Calculated properties

crystal  case  theory  remark  transition level above valence band of GaAs (0/-1) [eV]
an As vacancy near the interface of Al2O3 on As-terminated GaAs(001)  6.5 Å into the GaAs from interface 1, the upper As-terminated (001) face of GaAs against Al2O3, at a site bonded to 4 Ga  TASK  one site in one model; a metastable level in HSE06; not converged with the cell's size; the same calculation in HSE06 missed its lab check  0.64